Simulation summary

CH3OH* → CH2OH* + H* on Ir(211) precovered with 1.6 hfac nm⁻² (1.82 nm² cell, hfac: hexafluoroacetylacetonate) was studied in rev-vdW-DF2 (remark: this method missed its lab check on clean surfaces' barriers), where its activation energy from the adsorbed reactant equals 0.58 eV and its reverse activation energy relative to the separately adsorbed products equals 1.07 eV.

Within r2SCAN, SiGe (F-43m) with Mn on 6.25% of the Ge sites (1.5×10²¹ cm⁻³) (ordered alloy, periodic array of neutral dopants, at the undoped r2SCAN lattice, no spin-orbit coupling) (remark: not checked against measurements; its carriers are neither clearly free nor bound; the valence band edge is ill-defined) is found to have a dopant-induced shift ΔE of the lowest-lying sublevel of the majority-spin valence-band edge of -0.603 eV, a spectral weight carried by the lowest level split from the top of the valence band, for majority spin of 38 %, a doping-induced shift of the second-lowest level of the split valence band edge (majority spin) of 0.807 eV and a VBM spectral weight in the second lowest of its split levels (majority spin) of 57 %.

Within DD-PBE0 on HSE06 geometries, the zinc-lanthanum pair (Zn_Al–La_Al) in corundum (Al2O3) (charge 0, spin 1/2, about C1 symmetry, nucleus: Zn with 4 O at 1.88 to 2.06 Å, part of the defect, 2.43 Å from the atom with the most spin) (remark: the isotropic part lacks core polarization) is found to have an a_iso(⁶⁷Zn) of -11.0 MHz and a ⁶⁷Zn anisotropic hyperfine constant b (A∥ = a + 2b) of -0.77 MHz.

A loss peak (mostly the Si-H stretch of SiH2 bonded to two Si; the higher in wavenumber of 2 such) in the infrared difference spectrum (after less before, reacting groups only, field normal to the surface, 20 cm-1 line width) of the step H* + H* → H2(g) (with both atoms from the first of two neighbouring top atoms that aren't dimerised (SiH-H and SiH-H); each site atom also has an outer H) on Si(001)-(2×1):H surface (2.4 nm² per periodic cell) was studied in r2SCAN+rVV10 (remark: not checked against measurements; the product may have lower forms), where its decrease in IR intensity per cell (single-line equivalent, matched by peak height) equals 16 km/mol.

Within r2SCAN, the nitrogen-titanium pair (N_i–Ti_Hf) in monoclinic HfO2 (charge +3, atom: Ti with 6 O at 1.84 to 2.34 Å and 1 N at 2.29 Å, part of the defect) is found to have a QTAIM atomic charge of Ti in the ground state of 2.25 e.

the product complex of the gas-phase protolysis Mo(N(CH3)2)4 + CH3CH(CH3)OH → Mo(CH3CH(CH3)O)(N(CH3)2)3 + HN(CH3)2 (total electron spin 0) was studied in PBE0-D3(BJ)//ωB97X-D3(BJ) (remark: not checked against measurements), where its enthalpy relative to the separated reactants at 298 K equals -49.4 kJ mol⁻¹.

An O atom (bonded to 2 In and 1 Ga; 2.69 Å from the defect) at an O vacancy with one H 4.0 Å away (charge -1; as H on metal; the missing O was bonded to 1 In, 1 Ga and 1 Zn; the metals nearest to the vacant site are Ga at 1.4 Å, In at 1.7 Å, Zn at 2.2 Å, Zn at 3.3 Å and In at 3.5 Å) in amorphous InGaZnO4 was studied in r2SCAN (remark: such values missed their lab check; a learned potential made the glass; metals trap two of the electrons, and in HSE06 such forms are almost never as stable as charge +1; the sign means little, as η is near 1), where its NQCC C_Q for ¹⁷O equals 4.70 MHz and its asymmetry parameter of the nuclear quadrupole interaction equals 0.91.

Within r2SCAN-D4//ωB97X-D3(BJ), the gas-phase ion-pair formation e⁻ + AlMe2(NC4H8) → AlMe2⁻ + NC4H8⁺ (rearranged) + e⁻ (ligand: pyrrolidino) (remark: not checked against measurements) is found to have a 0 K thermochemical threshold energy of 8.40 eV.

The sulfur-oxygen pair (S_C–O_C) in C [Fd-3m] (charge +1, spin 1/2, about Cs symmetry, nucleus: C with 4 C at 1.53 to 1.55 Å, 2.33 Å from the atom with the most spin, mean of 2 alike) was studied in r2SCAN on HSE06 geometries (remark: in a test radical the isotropic part was over 25% off the all-electron value), where its ¹³C isotropic hyperfine parameter a_iso equals 47.3 MHz and its dipolar ¹³C hyperfine coupling constant T (A∥ = a_iso + 2T) equals 4.85 MHz.

Within harmonic transition-state theory on RPBE//rev-vdW-DF2, the surface reaction Ti(CH3)Cl3* + SiH3* ⟶ Ti(CH3)Cl2* + SiH3Cl* on the Si/Ti-terminated Ti5Si3(0001) slab (remark: the program warned about an electronic state; a lower minimum lies just before the saddle; no saddle was found on the path) is found to have a log10 k_fwd (s⁻¹ per site, unit coverages) at 200 °C of 1.5, a log10 k_fwd (s⁻¹ per site, unit coverages) at 300 °C of 3.8 and a log10 k_fwd (s⁻¹ per site, unit coverages) at 400 °C of 5.4.

Within r2SCAN+rVV10//rev-vdW-DF2, Al(EtCp)(CH3)2 adsorbed on Al-terminated Ni2Al3(10-11) (remark: the same calculation in rev-vdW-DF2 missed its lab check on binding energies; an adsorbate's ring lies on the surface, and has nearly left its metal) is found to have a free energy of adsorption with harmonic vibrational contributions at 200 °C and 10 Pa of -0.68 eV, a free energy of adsorption with harmonic vibrational contributions at 300 °C and 10 Pa of -0.38 eV and a free energy of adsorption with harmonic vibrational contributions at 400 °C and 10 Pa of -0.08 eV.

the aqueous-phase TS2 for Si-N bond dissociation of the silicon nitride cluster Si(NH2)F2-NHSiH3 by HF2⁻ accompanied by NH4⁺ (3 further explicit waters, etchant at 1 mol/L, its parts already together, associative path; at this point: H transfer) was studied in ωB97M-V/SMD//B3LYP-D4, where its WBI of the Si–N bond to the leaving group equals 0.80, its intrinsic atomic orbital partial charge on the central silicon atom equals 1.93 e and its IAO atomic charge on the departing N atom equals -1.19 e.